DFT results

| compound | system | method | remark | result |
|---|---|---|---|---|
| gas-phase reaction GaH3(PH3) → GaH3 + PH3 | - | a collision-limit estimate on r²SCAN-D4//PBE0-D3(BJ) | not checked against measurements | log10 of an upper bound on the high-pressure rate constant in s⁻¹ (200 °C) 9.9; log10 of an upper bound on the high-pressure rate constant in s⁻¹ (300 °C) 10.9; log10 of an upper bound on the high-pressure rate constant in s⁻¹ (400 °C) 11.6 |
| the reaction CH2* + O* → CH* + OH* on W(110) | - | harmonic transition-state theory on optB88-vdW//rev-vdW-DF2 | the same calculation in rev-vdW-DF2 missed its lab check on barriers | log10 of the forward rate constant in s⁻¹ (200 °C, per site at unit coverages) 0.7; log10 of the forward rate constant in s⁻¹ (300 °C, per site at unit coverages) 2.9; log10 of the forward rate constant in s⁻¹ (400 °C, per site at unit coverages) 4.4; log10 of the backward rate constant in s⁻¹ (300 °C, per site at unit coverages) 6.7 |
| bare C54-TiSi2(001) | tricarbonyl(cycloheptatriene)molybdenum adsorbed, 1.57 nm² cell, gas at 10 Pa | transition-state theory on r²SCAN+rVV10 | not checked against measurements; a lower, reacted state exists; includes a rearrangement of the surface; the adsorbed molecule has a nearly broken bond; the slab has a lower form | log10 of the equilibrium fractional coverage by the intact molecule, ignoring reactions (250 °C) 0.0 |
| non-crystalline SiO₂ with 4.1 surface OH groups per square nanometer | reaction O-[C4H12NSi]* + Ru(dmpd)2 → O-Ru(dmpd)* + [C4H12NSi]dmpd (Ru(dmpd)2 = bis(2,4-dimethylpentadienyl)ruthenium) at a full inhibitor layer of bis(dimethylamino)dimethylsilane (bound by SiMe2(NMe2)2 + H* → SiC4H12N* + C2H7N; 2.1 per nm²), less one molecule per cell,, cell footprint 1.45 nm², gas pressure set to 10 Pa | transition-state theory on r²SCAN+rVV10 | not checked against measurements; from a constrained structure, not a true saddle; one patch of a glass that a learned potential made; the final products' energy is unknown; the reference layer relaxed to a lower form; the slab has a lower form; with estimated vibrations | log10 of the net rate per site in s⁻¹, ignoring competing reactions (150 °C) -48.3; log10 of the net rate per site in s⁻¹, ignoring competing reactions (250 °C) -39.3; log10 of the net rate per site in s⁻¹, ignoring competing reactions (350 °C) -33.2 |